DFT results

1. (101)-oriented α-cristobalite SiO2 with a single-silanol surface concentration of 4.9 × 10¹⁴ cm⁻², C atom (in C4H12NOSi; bonded to 3 H and O) of the adsorbed product of the step O-SiMe2(NMe2)* + N2O → O-SiMe(NMe2)(OMe)* + N2 (earlier: SiMe2(NMe2)2 binds at O-H and loses NMe2 as HNMe2), adsorbed at a surface density of 0.61 × 10¹⁴ per cm²: PBEsol ΔSCF on r²SCAN+rVV10 geometries (remark: not checked against measurements; the product may have lower forms) carbon 1s core-level shift (CLS) vs. the C atom with 3 H and one Si as nearest neighbours in the free SiMe2(NMe2)2 molecule 2.63 eV